Computed values

Calculations on Li2LuInO4 (I-4m2) (on the lattice of Li2ScInO4) with SevenNet-l3i5 (machine-learned potential) yield a lowest zone-centre optic mode frequency (negative when imaginary) of 79.32 cm⁻¹.